Computed values

r2SCAN+U predicts that the (11-1) surface of SrCrF6 [C2/m] (ending in 2 F over SrCrF2) has a Δz of surface F (positive away from the slab center) of 0.05 Å.
DFT-r2SCAN predicts that the triclinic SrCaCu(PO4)2 (001) surface [P-1] (Sr termination above 2 O) has a Δz of surface Sr (positive away from the slab center) of -0.35 Å.
r2SCAN+rVV10 predicts that the triclinic C16H14FeN6S4 (10-1) surface [P-1] (S termination above S (out of CS), C (out of CS), H, C and H3N) has a Δz of surface S (positive away from the slab center) of -0.58 Å.
DFT-r2SCAN gives the (101) surface of ZrCuSiAs-type LaMnAsO [P4/nmm] (ending in La over MnO) a Δz of surface La (positive away from the slab center) of -0.21 Å.
DFT-r2SCAN predicts that the tetragonal BaFe2As2 (101) surface [I4/mmm] (As termination above Fe) has a Δz of surface As (positive away from the slab center) of 0.02 Å.
r2SCAN+rVV10 gives the orthorhombic ZnScInSe3 (041) surface [Cmcm] (half a plane of ScSe4 termination above In) a Δz of surface Sc (positive away from the slab center) of -0.53 Å.
DFT-r2SCAN gives the tetragonal W3B2 (100) surface [P4/mbm] (W termination above B) a Δz of surface W (positive away from the slab center) of -0.21 Å.
DFT-r2SCAN predicts that the (10-11) surface of Y2Rh3Ge [R-3m] (ending in half a plane of Rh over Y) has a Δz of surface Rh (positive away from the slab center) of -0.13 Å.
DFT-r2SCAN gives the (001) surface of monoclinic NiCo2Se4 [C2/m] (ending in half a plane of Se over half a plane of Ni, half a plane of Se and Co) a Δz of surface Se (positive away from the slab center) of -0.08 Å.
DFT-r2SCAN gives the CrB-type SrSi (010) surface [Cmcm] (Sr termination above Si) a Δz of surface Sr (positive away from the slab center) of -0.03 Å.
DFT-r2SCAN gives the triclinic Rb4B9S9 (1-10) surface [P-1] (S termination above Rb) a Δz of surface S (positive away from the slab center) of -0.16 Å.
DFT-r2SCAN gives the tetragonal Sr2FeReO6 (100) surface (half a plane of O termination above half a plane of O and Sr2FeReO2) a Δz of surface O (positive away from the slab center) of -0.24 Å.